formula & case & functional & remark & vacuum work function [eV] \\
\hline
vanadium diselenide & 2D sheet & DFT-PBEsol & - & 5.49 \\
AlVSe4 & sheet & DFT-PBEsol & - & 5.47 \\
SSnTe & 2D sheet, in-plane strain: +1%, biaxial & DFT (LDA) & doubtful & 6.05 \\
TaSnS4 & sheet & DFT-PBE & - & 5.94 \\
niobium diselenide & 2D sheet, using the MoSe₂ cell parameters & DFT-PBE & - & 5.37 \\
HfZrTaSe6 & sheet, +0.75% biaxial strain in its plane & DFT-PBE & - & 4.98 \\
TaInPCl & sheet & DFT (LDA) & doubtful & 4.28 \\
GeSb₂Se₄ & 2D sheet, in-plane strain: +3.6%, biaxial & DFT (LDA) & doubtful & 5.40 \\